Computed values

| Crystal | Space group | Case | Theory | Average volume per atom [Å3/atom] |
|---|---|---|---|---|
| rhombohedral rubidium hexafluoroantimonate (RbSbF6) | R-3, #148 | - | DFT (LDA) | 15 |
| rhombohedral In2GaAlO6 | R3, #146 | +3% uniaxial strain along [0001] | MACE-MPA-0+D3(BJ) (machine-learned potential) | 11 |